First-principles data

- BaSr2MoN4 (Pmn2_1, No. 31): r2SCAN shifted to the HSE06 gap refractive index at 589 nm (along a) 2.44, refractive index at 589 nm (along b) 2.44, refractive index at 589 nm (along c) 2.40
- K2PbAs2O7 (R32, No. 155): r2SCAN shifted to the HSE06 gap refractive index at 589 nm (across c) 1.77, refractive index at 589 nm (along c) 1.75